Calculated properties

* SiB3 [Imma], B and Si on each other's sites, charge: 0: DFT (r2SCAN) antisite pair formation energy (nearby sites) 0.91 eV
* tetragonal HfSiO<sub>4</sub> (hafnium silicate) [I4<sub>1</sub>/amd], point defect Mo<sub>Si</sub>, defect formation energy minimized over growth conditions: r²SCAN with HSE06 band edges charge-state +2 formation energy (E<sub>F</sub> at the VB maximum) -4.00 eV, charge-state +1 formation energy (E<sub>F</sub> at the VB maximum) -1.02 eV, charge-state 0 formation energy (E<sub>F</sub> at the VB maximum) 2.75 eV, charge-state -1 formation energy (E<sub>F</sub> at the VB maximum) 7.96 eV, charge-state -2 formation energy (E<sub>F</sub> at the VB maximum) 14.50 eV, charge-state -3 formation energy (E<sub>F</sub> at the VB maximum) 20.68 eV
* Cu6Hg3As4S12 [R3], N on S's site, site 9b at 0.11 0.34 0.72, in the growth that favours it most: r²SCAN with HSE06 band edges charge-state +1 formation energy (E<sub>F</sub> at the VB maximum) 3.75 eV, charge-state 0 formation energy (E<sub>F</sub> at the VB maximum) 3.04 eV, charge-state -1 formation energy (E<sub>F</sub> at the VB maximum) 3.08 eV
* Ni0.25Mg1.75V2O7 [P21/c], random alloy: r²SCAN+U mean nearest-neighbor Ni–O bond distance 2.06 angstrom, mean nearest-neighbor Mg–O bond distance 2.08 angstrom